First-principles data

CaV3O8 [P21/m]; r²SCAN+U; bulk modulus: 61 GPa
NbMo2C2 (01-18) [R-3m]; r²SCAN; surface energy: 2.05 J/m2
HfTa3Ir4Sn4 (221) [P-43m]; r²SCAN; surface energy: 2.11 J/m2
Ru3Sn4Sb3 [Im-3m]; r²SCAN+rVV10; shear modulus: 88 GPa; Young's modulus: 215 GPa
Tl2MgNiAl10F36 (011) [P-1]; r²SCAN; surface energy: 0.87 J/m2
CaDy3Ni6P6O2 [P4mm]; r²SCAN; volume: 14.3 Å³/atom
Ti2AlB2N2 [R-3m]; r²SCAN; net moment: 0.00 μB/atom
Fe5Co4Al [R-3m]; r²SCAN; net moment: 1.96 μB/atom
Au3Ge2Si3P6 [I-43m]; r²SCAN; density: 6.38 g/cm³; cohesive energy: 3.89 eV/atom
LuNiZnGe2 [I-4m2]; PBEsol; net moment: 0.00 μB/atom
Ag3TaTe4 [P-43m], temperature: 300; Boltzmann equation in r²SCAN; mean lattice thermal conductivity at 300 K by the Boltzmann equation in r2SCAN: 2.31 W/(m K); lattice thermal conductivity in its worst direction at 300 K by the Boltzmann equation in r2SCAN: 2.31 W/(m K); ratio of the best direction's lattice thermal conductivity to the worst's at 300 K by the Boltzmann equation in r2SCAN: 1.00; mean width of the phonons, as a share of their frequency, in r2SCAN at 300 K: 2.9 %; share of the lattice thermal conductivity that is tunnelling between modes at 300 K by the Boltzmann equation in r2SCAN: 2.30 %
HgZn2BeSe4 [I-4], carriers: electrons; PBEsol, with HSE06's band energies; acoustic phonons' share of the electrons' resistance, to the nearest 5%: 0.00 %; electrons' density-of-states mass on HSE06's bands: 0.14 mₑ
CuSbSe [Pmn21]; Ziman's formula (on r²SCAN's electron-phonon coupling, with PBEsol's spin-orbit correction); rise of the phonon-limited resistivity with temperature at 300 K in r2SCAN, with any correction for spin-orbit coupling: 0.343 % per K
CaV2O6 [C2/c]; r²SCAN+U; density: 2.75 g/cm³; energy above competing phases: 9 meV/atom
TiNbO4 [P-1]; r²SCAN+U; volume: 11.3 Å³/atom
AlB2-type TaB2 [P6/mmm]; PBEsol; logarithmic mean energy of the phonons that couple: 24.1 meV; London penetration depth without defects: 29 nm; coherence length without defects: 60 nm; spread of the superconducting gap over the Fermi surface: 44 %; product of λ and the phonons' mean square energy: 1581 meV²
LiAlW2O8 [Cm]; r²SCAN+U; energy of formation: -2.48 eV/atom
Sr2Pr3As4Br [P63/mmc]; r²SCAN+rVV10 (remark: 4f moments left out); net moment: 0.00 μB/atom
CuBe3AlO5 [P63mc]; r²SCAN; volume: 8.0 Å³/atom
ScInO3 [R-3]; r²SCAN; net moment: 0.00 μB/atom
Tl2La2GeSiO8 [P21]; r²SCAN; net moment: 0.00 μB/atom
FeTe [Cmme]; r²SCAN; density: 5.70 g/cm³; energy above competing phases: -86 meV/atom; cohesive energy: 3.60 eV/atom; vs measured: FeTe (P4/nmm): cohesive energy = 650 kJ/mol (heats of formation); FeTe (tetragonal, P4/nmm): density = 6.8 g/cm³ (298 K)
Li2Ca11Si4S14 [P-3m1], (0001) surface; r²SCAN+rVV10; surface energy: 0.27 J/m2
AlCr2Nb3O12 [P2/c]; r²SCAN; energy of formation: -2.83 eV/atom
fergusonite YNbO4; HSE06; calculated least direct gap: 5.38 eV; vs measured: band gap = 4.1 eV
Ta2O3Cl3 [Amm2], gap: G0W0, wavelength: 428, thickness: 500; r²SCAN with independent particles and G0W0's gap, where absorption reaches 1 per μm (remark: by direct transitions alone, 0.69 eV above the indirect gap); photon energy at which absorption reaches 1 per μm: 2.94 eV
β-Hg(IO3)2; r²SCAN+rVV10; density: 6.93 g/cm³; energy above competing phases: 17 meV/atom; cohesive energy: 2.69 eV/atom
Li16Cu5Al11 [F-43m], wavelength: 633, thickness: 10; PBEsol; contrast of the reflectance between polarisations at 633 nm: 0 points; redness a* less yellowness b*: 27
NaYCd2S4 [P-3m1]; r²SCAN; volume: 24.1 Å³/atom
GaAlI4 [Pnna]; r²SCAN; density: 3.98 g/cm³; energy above competing phases: 5 meV/atom; cohesive energy: 2.56 eV/atom
Ta2Si4O13 [P321]; r²SCAN; highest vibration at Γ, without the longitudinal shift: 1206 cm⁻¹; share of the strongest infrared line between 770 and 1250 cm⁻¹ in the strength of all: 30 %; strength of the strongest infrared line between 770 and 1250 cm⁻¹: 6101 km/mol per formula unit; strength per volume of all the infrared lines between 770 and 1250 cm⁻¹: 51.97 km/mol per Å³
Th4OsCSb2 [P-3m1]; r²SCAN; shear modulus: 41 GPa; Young's modulus: 108 GPa